Simulation summary

1. WPt2S4Se2 [P3m1]: rev-vdW-DF2 formation energy per atom -0.4 eV/atom
2. W2ZnC [R-3m]: r2SCAN meta-GGA formation energy per atom 0.2 eV/atom